Simulation summary

According to PBEsol, Ba3SrMg4 in P4/mmm (+3% uniaxial strain along [001], other dimensions held) (remark: doubtful) has a strain energy per atom of 2.000 meV/atom.

According to r2SCAN, Cs3Rb3Bi2 in P3m1, trigonal (-1.6% biaxial strain in the (0001) plane) has a strain energy per atom of 2.333 meV/atom and an average of the two in-plane principal stresses (tension taken as positive) of -0.413 GPa.

According to PET-MAD-S 1.6 (machine-learned potential), pyrite-type PtN2 (-1.6% biaxial strain in the (001) plane) has a strain energy per atom of 12.04 meV/atom and an average of the two in-plane principal stresses (tension taken as positive) of -13.37 GPa.

According to vdW-DF-C09, Mg2CdGeS4 in Cm (+2% biaxial strain in the (001) plane) (remark: doubtful) has a strain energy per atom of 7.524 meV/atom and an average of the two in-plane principal stresses (tension taken as positive) of 3.104 GPa.

At the MACE-MPA-0+D3(BJ) (machine-learned potential) level, SrCuInS3 in Cmcm (-1.5% uniaxial strain along [001]) shows a strain energy per atom of 1.107 meV/atom and a uniaxial stress σ (positive in tension) of -1.184 GPa.

According to SevenNet-l3i5 (machine-learned potential), CaLa2CoBi in Imma (+0.5% biaxial strain in the (001) plane) has a strain energy per atom of 0.249 meV/atom and an average of the two in-plane principal stresses (tension taken as positive) of 0.248 GPa.

According to PET-OMAD-S (machine-learned potential), Hf3ZrO8 in I-42m, tetragonal (+2% biaxial strain in the (001) plane) has a strain energy per atom of 14.85 meV/atom and an average of the two in-plane principal stresses (tension taken as positive) of 10.64 GPa.

At the optPBE-vdW level, Pb4STe3 in P4/mmm, tetragonal (+2% uniaxial strain along [001], other dimensions held) shows a strain energy per atom of 4.147 meV/atom and a uniaxial stress σ (positive in tension) of 1.892 GPa.